Simulation summary

transition-state theory on optB88-vdW//r²SCAN+rVV10 (no better than guessing on published processes) gives the initial uptake of bis(ethylcyclopentadienyl)ruthenium with no inhibitor on bare Ru(10-10) against SiOCH (modelled by methylated amorphous SiO₂ with 2.8 Si-CH₃ and 1.4 OH per nm²) (precursor gas at 10 Pa) (remark: r2SCAN+rVV10 missed its lab check on sticking probabilities; first steps on ideal surfaces, not a film's selectivity; one patch of a glass that a learned potential made; the slab may have a lower form; this approach missed its lab check on selectivity; uptake on Ru(10-10) may be too high; uptake on SiOCH may be too high) a log10(R_Ru(10-10)/R_SiOCH) for uptake at 250 °C of 14.7 and a log10(R_Ru(10-10)/R_SiOCH) for uptake at 350 °C of 12.4.